First-principles data

Sc11Si10 [I4/mmm] | r2SCAN | average Bader volume per Sc atom 11.6 Å^3 | average Bader volume per Si atom 25.9 Å^3
C19H12N2O2S [P-1] | r2SCAN+rVV10 | average Bader volume per C atom 10.5 Å^3 | average Bader volume per H atom 6.6 Å^3 | average Bader volume per O atom 16.4 Å^3 | average Bader volume per N atom 10.9 Å^3 | average Bader volume per S atom 20.6 Å^3